Compound, Case, Theory, Remark, Evf of Rh [eV], Self-interstitial formation energy E_f^SIA of Rh [eV]
Rh self-diffusion along the coincidence interface of Rh(111) with N-terminated TiN(111), "16:13 coincidence cell, rotation angle 13.9°, TiN strained by -0.4% and -0.4%", DFT-r2SCAN, this method missed its lab check; an idealized interface, 0.40, 4.09